[Boltzmann equation in r2SCAN] tetragonal AuBe4Cu8AgSi4B2S20 [I-4], temperature: 300: mean relative phonon linewidth at room temperature (r2SCAN) = 3.6 %, coherence fraction κC/(κP + κC) at room temperature from r2SCAN BTE calculations = 37.02 %
[Boltzmann equation in r2SCAN] monoclinic V2NiCuO7 [P21/c], temperature: 300: mean relative phonon linewidth at room temperature (r2SCAN) = 1.9 %, coherence fraction κC/(κP + κC) at room temperature from r2SCAN BTE calculations = 10.88 %